Simulation summary

Rb2GeClBr3 (Immm) was studied in GGA-PBEsol, where its electron effective mass equals 0.16 m_e.
ordered AlP₀.₅As₀.₅ (No. 31) (uniaxial [010] strain of +2.4%, laterally clamped) was studied in mBJ, where its electron effective mass equals 0.35 m_e.
Within GGA-PBEsol, orthorhombic CdP₂ is found to have an electron effective mass of 0.50 m_e.
Within rVV10, C₄H₄N₈ (No. 14) (P = 4 GPa) (remark: doubtful) is found to have an electron effective mass of 1.38 m_e.
Within TASK, Cu3PSSe3 (Cm) is found to have an electron effective mass of 0.39 m_e.
Within r²SCAN, Ba2CdB2O6 (R-3m) is found to have an electron effective mass of 0.44 m_e.
Within HSE06, ordered Ga₀.₂Al₀.₈N (No. 87) (uniaxial [100] strain of -4.5%, laterally clamped) is found to have an electron effective mass of 0.39 m_e.
ordered CsCuCdSe₁.₅S₀.₅ (No. 8) was studied in LMBJ, where its electron effective mass equals 0.40 m_e.
C4H10F4GeS2 (P21/c) (at 1.5 GPa) was studied in HISS (remark: doubtful), where its electron effective mass equals 2.99 m_e.
Within HSE06, MgCaRb₂Sb₂ (No. 115) (uniaxial strain ε = +0.5% along [001]) is found to have an electron effective mass of 0.17 m_e.
Within r²SCAN, SnSi₂O₆ (No. 21) (using the Si₂GeO₆ cell parameters) is found to have an electron effective mass of 0.62 m_e.
Within HSE06, BiZnMg₃CsAs₂ (No. 25) (remark: doubtful) is found to have an electron effective mass of 0.33 m_e.